Computed values

| Compound | System | Method | Remark | C_Q (e²qQ/h) of ¹⁷O [MHz] | EFG tensor asymmetry |
|---|---|---|---|---|---|
| a-InGaZnO4 cooled at a rate of 3 × 10¹² K/s | O atom (bonded to 1 In and 2 Ga; 3.56 Å from the defect) at interstitial H (charge -1; as a hydroxyl; nearest metals Ga at 2.4 Å, In at 2.6 Å, Ga at 2.7 Å, Ga at 2.9 Å and Zn at 3.1 Å) | r2SCAN | such values missed their lab check; a learned potential made the glass; metals trap two of the electrons, and in HSE06 such forms are almost never as stable as charge +1 | 5.60 | 0.56 |